First-principles data

Nb3ReS4Se4 (P3m1), +2% biaxial strain in the (0001) plane by rev-vdW-DF2 (remark: doubtful) -> density of electronic states g(E) within roughly 0.4 eV on either side of the Fermi level 0.662 states/eV per atom
MgMnRu<sub>3</sub>O<sub>8</sub> (P6<sub>3</sub>mc) by PBE+U -> E<sub>f</sub> -1.75 eV atom⁻¹